{"formula": "lanthanum iridium silicide (LaIrSi₂)", "sg": "Cmcm", "xc": "r2SCAN", "crystallographic density D_x [g cm⁻³]": 8.26, "cohesion energy [eV atom⁻¹]": 6.11, "density of states at the Fermi level [per eV per atom]": 0.459}
{"formula": "CsPt2Se2", "sg": "R-3m", "xc": "HSEsol", "E_f [eV atom⁻¹]": -0.7}
{"formula": "rubidium indium iodide (Rb₅In₄I₉)", "sg": "P4", "xc": "r2SCAN", "net spin moment [μB/atom]": 0.0}
{"formula": "cesium thallium fluoride (CsTlF₄)", "sg": "I4₁/a", "observed": "CsTlF4 (Pca21): density = 5.86 g/cm³ (X-ray)", "xc": "r2SCAN", "crystallographic density D_x [g cm⁻³]": 5.67, "formation energy ΔE_cp relative to the most competing phases [meV per atom]": 109, "cohesion energy [eV atom⁻¹]": 3.35}
{"formula": "cesium tantalum sulfide (CsTaS₃)", "sg": "P6₃/mmc", "xc": "HSE06", "E_f [eV atom⁻¹]": -1.2}
{"formula": "intermetallic Ti₂Mn₄Au₃", "sg": "P4/nmm", "xc": "r2SCAN", "crystallographic density D_x [g cm⁻³]": 10.46, "formation energy ΔE_cp relative to the most competing phases [meV per atom]": 30, "cohesion energy [eV atom⁻¹]": 3.95, "density of states at the Fermi level [per eV per atom]": 0.41}
{"formula": "manganese oxide (Mn₇O₁₂)", "sg": "P1̄", "xc": "r2SCAN+U", "maximum on-site magnetic moment [μB]": 4.02, "magnetization [T]": 0.00, "magnetic energy difference ΔE = E_other − E_FM (lowest-energy other order) [meV per magnetic atom]": -10.2}
{"formula": "HfGeS3", "sg": "P21/m", "xc": "HSE06", "computed bandgap [eV]": 1.3}